At the r²SCAN+U+rVV10 level, CoSn2F6·6H2O [P-1] shows an EFG tensor eigenvalue Vzz for Co of 10.3 ×10²¹ V/m², an asymmetry parameter of the electric field gradient at Co of 0.48, a magnitude of the Co quadrupole coupling constant of 105 MHz, a frequency of the uppermost Co NQR line of 21.9 MHz, an EFG tensor eigenvalue Vzz for Sn of -26.2 ×10²¹ V/m² and an asymmetry parameter of the electric field gradient at Sn of 0.11.
According to DFT-r2SCAN, Al3 Ge1 Pu2 [#166] has an EFG tensor eigenvalue Vzz for Al of 1.96 ×10²¹ V/m², an asymmetry parameter of the electric field gradient at Al of 0.62, a magnitude of the Al quadrupole coupling constant of 6.94 MHz, a frequency of the uppermost Al NQR line of 1.96 MHz, an EFG tensor eigenvalue Vzz for Ge of 5.52 ×10²¹ V/m² and an asymmetry parameter of the electric field gradient at Ge of 0.20.
According to r²SCAN+rVV10, Hg3PaTe2Cl6 [P21/c] has an EFG tensor eigenvalue Vzz for Te of -17.6 ×10²¹ V/m² and an asymmetry parameter of the electric field gradient at Te of 0.23.
At the DFT-r2SCAN level, Fe1 Pd6 Y1 [#123] shows an EFG tensor eigenvalue Vzz for Y of -0.07 ×10²¹ V/m², an asymmetry parameter of the electric field gradient at Y of 0.00, an EFG tensor eigenvalue Vzz for Fe of -1.13 ×10²¹ V/m² and an asymmetry parameter of the electric field gradient at Fe of 0.00.
At the DFT-r2SCAN level, Ba1 Cu1 Si2 Zn1 [#119] shows an EFG tensor eigenvalue Vzz for Si of 1.84 ×10²¹ V/m² and an asymmetry parameter of the electric field gradient at Si of 0.34.
At the r²SCAN+rVV10 level, C18H16IS8 [P-1] shows an EFG tensor eigenvalue Vzz for I of -3.48 ×10²¹ V/m², an asymmetry parameter of the electric field gradient at I of 0.80, a magnitude of the I quadrupole coupling constant of 57.8 MHz and a frequency of the uppermost I NQR line of 15.8 MHz.
According to DFT-r2SCAN, Cd1 Ce1 Cu1 [#189] has an EFG tensor eigenvalue Vzz for Cd of 1.11 ×10²¹ V/m² and an asymmetry parameter of the electric field gradient at Cd of 0.65.
According to r²SCAN+rVV10, K5BaZrAs4 [Cc] has an EFG tensor eigenvalue Vzz for Ba of -9.86 ×10²¹ V/m², an asymmetry parameter of the electric field gradient at Ba of 0.10, a magnitude of the Ba quadrupole coupling constant of 56.3 MHz, a frequency of the uppermost Ba NQR line of 28.2 MHz, an EFG tensor eigenvalue Vzz for Zr of -1.86 ×10²¹ V/m² and an asymmetry parameter of the electric field gradient at Zr of 0.74.
At the r²SCAN+U level, Fe1 O6 Os1 Sr1 [#149] shows an EFG tensor eigenvalue Vzz for Sr of -2.21 ×10²¹ V/m², an asymmetry parameter of the electric field gradient at Sr of 0.00, a magnitude of the Sr quadrupole coupling constant of 16.3 MHz, a frequency of the uppermost Sr NQR line of 2.71 MHz, an EFG tensor eigenvalue Vzz for Fe of 0.83 ×10²¹ V/m² and an asymmetry parameter of the electric field gradient at Fe of 0.01.
At the r²SCAN+U level, Co2 Mg1 Ni1 O6 [#2] shows an EFG tensor eigenvalue Vzz for Mg of 1.38 ×10²¹ V/m², an asymmetry parameter of the electric field gradient at Mg of 0.64, a magnitude of the Mg quadrupole coupling constant of 6.66 MHz, a frequency of the uppermost Mg NQR line of 1.87 MHz, an EFG tensor eigenvalue Vzz for Ni of -2.04 ×10²¹ V/m² and an asymmetry parameter of the electric field gradient at Ni of 0.61.
At the DFT-r2SCAN level, Cu1 In1 O6 Te1 [#102] shows an EFG tensor eigenvalue Vzz for Cu of 1.04 ×10²¹ V/m², an asymmetry parameter of the electric field gradient at Cu of 0.27, a magnitude of the Cu quadrupole coupling constant of 5.51 MHz, a frequency of the uppermost Cu NQR line of 2.79 MHz, an EFG tensor eigenvalue Vzz for In of 5.31 ×10²¹ V/m² and an asymmetry parameter of the electric field gradient at In of 0.42.
At the DFT-r2SCAN level, Au4 Ca3 Cu2 [#12] shows an EFG tensor eigenvalue Vzz for Cu of 2.36 ×10²¹ V/m², an asymmetry parameter of the electric field gradient at Cu of 0.62, a magnitude of the Cu quadrupole coupling constant of 12.6 MHz and a frequency of the uppermost Cu NQR line of 6.67 MHz.
At the DFT-r2SCAN level, Fe2 Pd1 Rh1 [#123] shows an EFG tensor eigenvalue Vzz for Fe of 2.19 ×10²¹ V/m², an asymmetry parameter of the electric field gradient at Fe of 0.02, an EFG tensor eigenvalue Vzz for Rh of 1.16 ×10²¹ V/m², an asymmetry parameter of the electric field gradient at Rh of 0.00, an EFG tensor eigenvalue Vzz for Pd of 2.73 ×10²¹ V/m² and an asymmetry parameter of the electric field gradient at Pd of 0.00.
At the r²SCAN+U level, NaMnPuCl6 [P-31c] shows an EFG tensor eigenvalue Vzz for Na of -0.032 ×10²¹ V/m², an asymmetry parameter of the electric field gradient at Na of 0.48, a magnitude of the Na quadrupole coupling constant of 0.080 MHz, a frequency of the uppermost Na NQR line of 0.041 MHz, an EFG tensor eigenvalue Vzz for Mn of 0.13 ×10²¹ V/m² and an asymmetry parameter of the electric field gradient at Mn of 0.55.
At the DFT-r2SCAN level, Ru5 Ta6 Ti1 [#65] shows an EFG tensor eigenvalue Vzz for Ti of -0.69 ×10²¹ V/m², an asymmetry parameter of the electric field gradient at Ti of 0.05, a magnitude of the Ti quadrupole coupling constant of 4.13 MHz and a frequency of the uppermost Ti NQR line of 0.886 MHz.
According to DFT-r2SCAN, Cr1 Cs2 H6 Na1 [#164] has an EFG tensor eigenvalue Vzz for H of 0.56 ×10²¹ V/m², an asymmetry parameter of the electric field gradient at H of 0.23, a magnitude of the H quadrupole coupling constant of 0.039 MHz and a frequency of the uppermost H NQR line of 0.031 MHz.
At the DFT-r2SCAN level, Ca1 Ce1 N2 [#141] shows an EFG tensor eigenvalue Vzz for Ca of 3.47 ×10²¹ V/m², an asymmetry parameter of the electric field gradient at Ca of 0.00, a magnitude of the Ca quadrupole coupling constant of 3.42 MHz, a frequency of the uppermost Ca NQR line of 0.733 MHz, an EFG tensor eigenvalue Vzz for Ce of -12.9 ×10²¹ V/m² and an asymmetry parameter of the electric field gradient at Ce of 0.00.
At the r²SCAN+rVV10 level, Rb2Pt2Cd [R-3m] shows an EFG tensor eigenvalue Vzz for Rb of -4.25 ×10²¹ V/m², an asymmetry parameter of the electric field gradient at Rb of 0.00, a magnitude of the Rb quadrupole coupling constant of 13.7 MHz, a frequency of the uppermost Rb NQR line of 6.86 MHz, an EFG tensor eigenvalue Vzz for Cd of 22.9 ×10²¹ V/m² and an asymmetry parameter of the electric field gradient at Cd of 0.00.
At the DFT-r2SCAN level, Pd4 Pt1 W1 [#10] shows an EFG tensor eigenvalue Vzz for W of -12.3 ×10²¹ V/m² and an asymmetry parameter of the electric field gradient at W of 0.57.
According to r²SCAN+rVV10, Cl6 H1 K1 Pd1 [#2] has an EFG tensor eigenvalue Vzz for K of 1.18 ×10²¹ V/m², an asymmetry parameter of the electric field gradient at K of 0.91, a magnitude of the K quadrupole coupling constant of 1.72 MHz, a frequency of the uppermost K NQR line of 0.974 MHz, an EFG tensor eigenvalue Vzz for H of 0.52 ×10²¹ V/m² and an asymmetry parameter of the electric field gradient at H of 0.34.
At the r²SCAN+rVV10 level, Bi2 Sb1 Sr1 [#123] shows an EFG tensor eigenvalue Vzz for Sr of 1.42 ×10²¹ V/m², an asymmetry parameter of the electric field gradient at Sr of 0.00, a magnitude of the Sr quadrupole coupling constant of 10.5 MHz, a frequency of the uppermost Sr NQR line of 1.74 MHz, an EFG tensor eigenvalue Vzz for Bi of 50.3 ×10²¹ V/m² and an asymmetry parameter of the electric field gradient at Bi of 0.12.
According to DFT-r2SCAN, Al1 O4 Rb1 Ti1 [#33] has an EFG tensor eigenvalue Vzz for Rb of 4.14 ×10²¹ V/m², an asymmetry parameter of the electric field gradient at Rb of 0.12, a magnitude of the Rb quadrupole coupling constant of 13.4 MHz, a frequency of the uppermost Rb NQR line of 6.70 MHz, an EFG tensor eigenvalue Vzz for Al of -0.42 ×10²¹ V/m² and an asymmetry parameter of the electric field gradient at Al of 0.71.
According to DFT-r2SCAN, La3 Ni2 Si3 [#63] has an EFG tensor eigenvalue Vzz for Ni of 1.01 ×10²¹ V/m², an asymmetry parameter of the electric field gradient at Ni of 0.49, a magnitude of the Ni quadrupole coupling constant of 3.94 MHz and a frequency of the uppermost Ni NQR line of 2.05 MHz.
At the DFT-r2SCAN level, Ca1 Ni4 Sn2 Y1 [#187] shows an EFG tensor eigenvalue Vzz for Sn of 19.7 ×10²¹ V/m² and an asymmetry parameter of the electric field gradient at Sn of 0.00.